crystal & space group & system & functional & remark & result \\
\hline
hexagonal Mg2Ge & P-62m & - & optB88-vdW & - & DOS near E_F (about ±0.2 eV) 0.227 states/eV per atom \\
orthorhombic Sc3SiS2 & Immm & +1% biaxial strain in the (001) plane & LDA & - & DOS near E_F (about ±0.2 eV) 0.322 states/eV per atom \\
rhombohedral Ir3Au & R-3m & - & r²SCAN & - & DOS near E_F (about ±0.2 eV) 0.888 states/eV per atom; average band velocity magnitude at E_F 5.423 10⁵ m/s; structural energy difference relative to the I4/mmm form -169.8 meV per atom \\
SrLi2Pd & Cmcm & on the lattice of SrMg2Pd & MS-B86bl & - & DOS near E_F (about ±0.2 eV) 0.384 states/eV per atom \\
orthorhombic RbAg3F6 & Cmmm & - & r²SCAN & - & DOS near E_F (about ±0.2 eV) 0.416 states/eV per atom \\
monoclinic Hf2CrSi2 & C2/m & - & r²SCAN & - & DOS near E_F (about ±0.2 eV) 0.473 states/eV per atom; spin polarization ratio near the Fermi energy 0.00 %; maximum local spin moment 1.763 Bohr magnetons \\
PtNb2S6 & C2/m & - & rev-vdW-DF2 & doubtful: differences from other cells or methods may come from unequal k-meshes, smearings or other settings & DOS near E_F (about ±0.2 eV) 0.479 states/eV per atom \\
tetragonal Ta4Pt5Pd & P4/mmm & +1.5% uniaxial strain along [100] & HISS+SOC & - & DOS near E_F (about ±0.2 eV) 0.476 states/eV per atom \\
VMo2S4 & C2/m & -1.2% uniaxial strain along [001] & r²SCAN & - & DOS near E_F (about ±0.2 eV) 0.337 states/eV per atom; spin polarization ratio near the Fermi energy 26.07 %; maximum local spin moment 1.931 Bohr magnetons \\
Mo4Co3Cu3 & P3m1 & - & r²SCAN & - & DOS near E_F (about ±0.2 eV) 0.708 states/eV per atom; spin polarization ratio near the Fermi energy -8.00 %; maximum local spin moment 2.005 Bohr magnetons \\
rhombohedral Hf4Ru2NiGa & R-3m & - & LDA & - & DOS near E_F (about ±0.2 eV) 0.698 states/eV per atom \\
monoclinic MnRuBr6 & C2/m & -2.4% biaxial strain in the (010) plane & r2SCAN+rVV10 & - & DOS near E_F (about ±0.2 eV) 0.390 states/eV per atom; spin polarization ratio near the Fermi energy -16.63 %; maximum local spin moment 4.347 Bohr magnetons; elastic strain energy 7.174 meV per atom; average in-plane stress (tensile positive) -1.733 GPa \\
V5Ru3 & P4/mmm & +1.5% biaxial strain in the (001) plane & GGA-PBEsol & - & DOS near E_F (about ±0.2 eV) 1.105 states/eV per atom; elastic strain energy 7.654 meV per atom; average in-plane stress (tensile positive) 6.380 GPa \\
orthorhombic MnPt3Co2 & Pmm2 & - & optB88-vdW & - & DOS near E_F (about ±0.2 eV) 1.234 states/eV per atom; spin polarization ratio near the Fermi energy -22.81 %; maximum local spin moment 3.109 Bohr magnetons \\
tetragonal Y2ZrIr3 & P4/mmm & +1% biaxial strain in the (001) plane & r²SCAN & doubtful & DOS near E_F (about ±0.2 eV) 0.520 states/eV per atom; elastic strain energy 2.958 meV per atom \\
monoclinic TaWV2C4 & C2/m & - & LDA & doubtful: the average over energy may be far from the value at the Fermi level itself, and can even change the other way & DOS near E_F (about ±0.2 eV) 0.447 states/eV per atom \\